{"formula": "Sb in place of one Ni atom 4.0 Å below the ferromagnetic Ni(111) surface", "xc": "rev-vdW-DF2", "height of Sb above the clean surface's top atoms [Å]": -3.95, "displacement of Sb from the lattice site [Å]": 0.07, "distance from Sb to the nearest Ni [Å]": 2.52, "Bader charge of Sb [e]": 0.48, "change in the slab's magnetic moment [μB]": -3.0, "largest displacement of a host atom [Å]": 0.16}